{"formula": "amorphous Si3N4 with 4.3 NH2 and 4.3 NH per nm²", "case": "reaction N-H* + SiMe3(OMe) → N-SiMe3* + MeOH (SiMe3(OMe) = methoxytrimethylsilane), 1.16 nm² cell", "xc": "r2SCAN+rVV10", "remark": "its edge-sharing tetrahedra may be unusually reactive; one patch of a glass that a learned potential made; the slab has a lower form", "Si–N bond length of the newly formed bond in the product [Å]": 1.74}